According to r²SCAN+U, monoclinic NaNi2O4 (#11) has a ρ_calc of 4.42 g/cm³ and a formation energy with respect to competing phases of -12 meV per atom. According to r²SCAN+rVV10, trigonal La2Rb2S5Zn (#156) has a ρ_calc of 3.98 g/cm³, a formation energy with respect to competing phases of 69 meV per atom and an E_coh of 4.60 eV per atom. According to DFT-r2SCAN, hexagonal BCo4La (#191) has a ρ_calc of 8.26 g/cm³ and an E_coh of 4.93 eV per atom. At the DFT-r2SCAN level, tetragonal Sb4Y2Zn (#119) (no spin) shows a ρ_calc of 6.51 g/cm³, an E_coh of 3.60 eV per atom and a density of states at the Fermi level of 0.27 per eV per atom.